First-principles data

Within PBEsol, the band of the O-H stretch of weakly hydrogen-bonded OH bonded to Si (the lower in wavenumber of 2 such; 2 modes per cell) at the reacting site before the step O-H* + HfI4 → O-HfI3* + HI on α-cristobalite SiO2(101) slab bearing 4.9 single silanols (≡Si-OH) per square nanometer of surface (1.6 nm² supercell) (remark: not checked against measurements) is found to have an IR intensity per cell with the field normal to the surface of 30 km/mol.
The band of the rock of CH3 bonded to N (mixed with the rock of CH3 bonded to C; the lower in wavenumber of 2 such; 6 modes per cell) at the reacting site after the step N-H* + Hf(NEtMe)4 → N-Hf(NEtMe)3* + HNEtMe on 2×1-reconstructed (100) face of silicon with each row consisting of identically oriented NH2–Si–Si–H dimers (1.2 nm² supercell) was studied in r2SCAN+rVV10 (remark: not checked against measurements; the product may have lower forms), where its IR intensity per cell with the field normal to the surface equals 3.1 km/mol.
Within PBEsol, the band of the Si-O stretch of OH bonded to Si (mixed with the antisymmetric Si-N stretch of NH bonded to two Si; one mode per cell) at the reacting site after the step O-H* + HfCl4 → O-HfCl3* + HCl on β-Si3N4(0001) surface terminated with 6.0 OH and 6.0 NH per nm² (1.5 nm² supercell) (remark: not checked against measurements; the product may have lower forms) is found to have an IR intensity per cell with the field normal to the surface of 15 km/mol.